Computed values

Formula; Symmetry; System; Method; Remark; Result
tetragonal BeZnSe2; P-4m2, No. 115; Be_i^{0}, 32-atom simulation cell, with respect to the elemental phases; DFT-PBEsol; -; energy of formation 3.1 eV
trigonal K2BaTa3O9; P-3m1, No. 164; Nb_Ta (site 2 of 2), 1 out of 6; DFT (LDA); doubtful: it includes the strain energy of another functional's geometry; substitutional energy 0.9 eV